DFT results

When the band of the symmetric C-H stretch of CH2 bonded to C and S (one mode per cell) at the reacting site after the step EtSH → SEt* + H* (EtSH dissociates at a bond to H) on bare Cu(111) (0.9 nm² cell) is calculated with PBEsol (remark: not checked against measurements; the product may have lower forms), the infrared intensity (per cell, field normal to the surface) is 0.3 km/mol. We ran rev-vdW-DF2 on the band of the scissor of NH2 bonded to Si (6 modes per cell) at the reacting site after the step N-H* + MoCl5 → N-MoCl4* + HCl on β-Si3N4(0001) with 6.0 NH2 and 6.0 NH per nm² (1.5 nm² cell) (remark: not checked against measurements; the product may have lower forms) and found that its infrared intensity (per cell, field normal to the surface) is 120 km/mol. When the band of the bend of NH bonded to two Si (one mode per cell) at the reacting site after the step N-H* + SiMe3(NMe2) → N-SiMe3* + HNMe2 on alpha-cristobalite SiO2 (101) surface carrying 4.9 × 10¹⁴ NH2/cm² (1.6 nm² surface cell) is calculated with PBEsol (remark: not checked against measurements; one of several forms of this termination; the product may have lower forms), the infrared intensity (per cell, field normal to the surface) is 60 km/mol. When the band of the bend of OH bonded to two Hf (the higher in wavenumber of 2 such; one mode per cell) at the reacting site after the step O-H* + SiMe3Cl → O-SiMe3* + HCl on hydroxylated (-111)-oriented monoclinic HfO2 surface with 2.3 × 10¹⁴ terminal and 2.3 × 10¹⁴ bridging OH per cm² (1.3 nm² surface cell) is calculated with rev-vdW-DF2 (remark: not checked against measurements; the product may have lower forms), the infrared intensity (per cell, field normal to the surface) is 45 km/mol. We ran PBEsol on the band of the bend of OH bonded to Ga (6 modes per cell) on GaN(10-10) with OH and H coadsorbed one per site on all first-layer Ga and N atoms respectively (1.0 nm² surface cell) (remark: not checked against measurements) and found that its infrared intensity (per cell, field normal to the surface) is 110 km/mol. We ran r2SCAN+rVV10 on the band of the bend of CH bonded to two C and Hf (mixed with the rock of CH3 bonded to N; the 2nd highest in wavenumber of 6 such; one mode per cell) at the reacting site after the step Si-H* + HfCp(NMe2)3 → Si-Hf(C5H5)(NMe2)2* + HNMe2 on H–Si(100)(2×1) with one Si–H bond per dimer atom (1.2 nm² surface cell) (remark: not checked against measurements; this method's intensities are noisy on Si and Ge, and weak ones by twofold or more; the product may have lower forms) and found that its infrared intensity (per cell, field normal to the surface) is 0.0 km/mol. We ran r2SCAN+rVV10 on the band of the up-and-down vibration of H bonded to three Ru (one mode per cell) at the reacting site before the step Br* + H* → HBr (earlier: HBr dissociates at a bond to H) on Ru(0001) (clean) (1.0 nm² surface cell) (remark: not checked against measurements) and found that its infrared intensity (per cell, field normal to the surface) is 0.1 km/mol. When the band of the Si-H stretch of SiH bonded to three C (the lower in wavenumber of 2 such; one mode per cell) at the reacting site before the step SiH4(g) → SiH3* + H* (at two bonded surface atoms (bare Si and bare C)) on otherwise H-passivated (11-20) surface of 4H-SiC (1.1 nm² surface cell) is calculated with PBEsol (remark: not checked against measurements; rough, from few k-points), the infrared intensity (per cell, summed over both in-plane directions) is 130 km/mol. When the band of the bend of OH bonded to two Al (the highest in wavenumber of 3 such; one mode per cell) at the reacting site after the step O-H* + SiMe3(NMe2) → O-SiMe3* + HNMe2 on hydroxylated alpha-Al2O3 (0001) carrying 15.3 × 10¹⁴ bridging OH/cm² (1.4 nm² surface cell) is calculated with rev-vdW-DF2 (remark: not checked against measurements; the product may have lower forms), the infrared intensity (per cell, field normal to the surface) is 0.7 km/mol. When the band of the bend of OH bonded to three In (the lower in wavenumber of 2 such; one mode per cell) at the reacting site before the step O-H* + MoO2Cl2 → O-MoO2Cl* + HCl on hydroxylated (111) surface of bixbyite In2O3 with a bridging OH density of 3.4 nm⁻² (1.8 nm² surface cell) is calculated with PBEsol (remark: not checked against measurements; rough, from few k-points), the infrared intensity (per cell, summed over both in-plane directions) is 110 km/mol.